Calculated properties

compound  case  functional  remark  result
amorphous HfO2 with 6.7 OH per nm²  trimethoxy(propyl)silane adsorbed, 1.19 nm² cell  transition-state theory on rev-vdW-DF2//r2SCAN+rVV10  not checked against measurements; one patch of a glass that a learned potential made  Arrhenius parameter Ea of molecular desorption at 250 °C 1.08 eV; base-10 logarithm of the rate constant for desorption of the intact molecule in s⁻¹ at 150 °C 7.8; base-10 logarithm of the rate constant for desorption of the intact molecule in s⁻¹ at 250 °C 10.3; base-10 logarithm of the rate constant for desorption of the intact molecule in s⁻¹ at 350 °C 12.0; base-10 logarithm of the rate constant for desorption of the intact molecule in s⁻¹ at 450 °C 13.1
OH/H2O-terminated GaN(0001), with OH on 3/4 and H2O on 1/4 of the topmost Ga atoms  reaction OH* + aniline → NHPh* + H2O, 1.05 nm² periodic slab, gas held at 10 Pa  transition-state theory on rev-vdW-DF2//r2SCAN+rVV10  this method missed its lab check on sticking probabilities; other bonds change too; the polar slab has an unscreened field; the slab has a lower form  Arrhenius activation energy Ea with the adsorbed state as initial state, T = 250 °C 1.09 eV; log10(k/s⁻¹) from the adsorbed state at 250 °C -0.5; log kb (base 10, backward reaction, s⁻¹) at 250 °C 5.6; lg of the reactive collision probability at the surface at 250 °C -12.5